Calculated properties

According to PET-MAD-S 1.6 (machine-learned potential), the (100) surface of PtTe5 (Cmmm) (6.2 Å film) has a surface energy γ of 0.58 J/m2.
At the WC level, a PdCuGa(100) slab (I4mm) (4.6 Å thick) shows a surface energy γ of 1.73 J/m2.
According to MACE-MPA-0 (machine-learned potential), a MoMn2Ga(110) slab (Fm-3m) (6.2 Å thick) has a surface energy γ of 2.10 J/m2.
According to PET-OMat-S (machine-learned potential), a PdAl2(110) slab (Fm-3m) (18.7 Å thick) has a surface energy γ of 1.13 J/m2.
According to GGA-PBEsol, a CuSnSb2(110) slab (I-42d) (6.5 Å thick) has a surface energy γ of 0.59 J/m2.
According to DFT-LDA, the (11-20) surface of Be2Hf (P6/mmm) (11.3 Å film) (remark: doubtful: it includes the strain energy of another functional's geometry) has a surface energy γ of 2.82 J/m2.
At the GGA-PBEsol level, a Fe6CoPt2Ni(110) slab (P4mm) (7.7 Å thick) shows a surface energy γ of 2.58 J/m2.
At the BEEF-vdW level, an AcOH(10-10) slab (R-3m) (4.8 Å thick) (remark: doubtful: it includes the strain energy of another functional's geometry) shows a surface energy γ of 1.07 J/m2.
At the GGA-PBEsol level, an YScAuAg(110) slab (P4mm) (4.9 Å thick) shows a surface energy γ of 1.15 J/m2.
According to vdW-DF-C09, a ZnSnPSb(010) slab (Cc) (4.2 Å thick) (remark: doubtful: it includes the strain energy of another functional's geometry) has a surface energy γ of 0.67 J/m2.
At the PET-OMat-S (machine-learned potential) level, a NaZrS2(11-20) slab (R-3m) (9.1 Å thick) shows a surface energy γ of 0.67 J/m2.
According to HSE, the (010) surface of NbPd2 (Immm) (9.8 Å film) (remark: doubtful: it includes the strain energy of another functional's geometry) has a surface energy γ of 2.43 J/m2.